{"compound": "ordered AlP₀.₅Sb₀.₅", "space_group": "R3m", "system": "under an applied pressure of 2 GPa", "method": "r2SCAN", "theoretical band gap [eV]": 0.73}
{"compound": "Fr₂NbSeBr₅", "space_group": "I4mm", "method": "PBEsol", "mean electron mass [electron masses]": 1.33}
{"compound": "Mg2Cd3ZnO6", "space_group": "C2", "method": "MACE-MPA-0 (machine-learned potential)", "lowest optical phonon at the zone centre (negative if imaginary) [cm⁻¹]": 55.90}
{"compound": "Li₂IrSb", "space_group": "F-43m", "method": "HSE06", "lowest optical phonon at the zone centre (negative if imaginary) [cm⁻¹]": 145.3}
{"compound": "InCu", "space_group": "P63/mmc", "method": "rev-vdW-DF2", "density of states within about 0.2 eV of the Fermi level [states/eV per atom]": 0.449, "mean Fermi velocity [10⁵ m/s]": 10.23}
{"compound": "Sr₄H₃F₅", "space_group": "P-43m", "method": "EV93", "theoretical band gap [eV]": 5.49}
{"compound": "Pt5Zn", "space_group": "Cmmm", "method": "SCAN+rVV10", "density of states within about 0.2 eV of the Fermi level [states/eV per atom]": 0.718}
{"compound": "SrMgAu₂Si₂", "space_group": "P-3m1", "method": "LDA", "theoretical band gap [eV]": 0.00}
{"compound": "Mg₂LaZn₂", "space_group": "Fmmm", "method": "PBEsol", "theoretical band gap [eV]": 0.00}
{"compound": "GeAs₂Te₄", "space_group": "R-3m", "system": "uniaxial strain ∥ [1-100]: -2.4%", "method": "r²SCAN+rVV10", "volume [Å³ per atom]": 27.5}
{"compound": "Sc2GaN3", "space_group": "P3m1", "method": "r²SCAN+SOC", "volume [Å³ per atom]": 13.4}
{"compound": "Ca₂Cd₃Se₄Te", "space_group": "Cm", "method": "r2SCAN", "remark": "without LO-TO splitting", "top optical phonon [cm⁻¹]": 202}